Computed values

Calculations on VNbGeC in P3̄m1, No. 164 with r²SCAN yield an electrical resistivity of a square nanowire 8 nm wide at room temperature (r2SCAN, with any SOC correction) of 42.1 μΩ·cm, a Drude relaxation time at room temperature (r2SCAN, with any spin-orbit correction) of 8.6 fs, a Ziman resistivity ρe-ph at T = 77 K (r²SCAN plus SOC correction, if any) of 2.92 μΩ·cm, a plasma frequency (r2SCAN, with any SOC correction) of 4.32 eV, a temperature coefficient of the phonon-limited resistivity at room temperature (r2SCAN, with any spin-orbit correction) of 0.426 % per K and a ratio of worst-direction to best-direction resistivity in r2SCAN, after any SOC correction of 1.49.